crystal	space group	method	remark	cell volume per atom [Å^3/atom]
Ba2PbPdO4	No. 139	r²SCAN	-	17.5
HfZr3Co4Ni4In4	No. 215	LDA	doubtful	14.5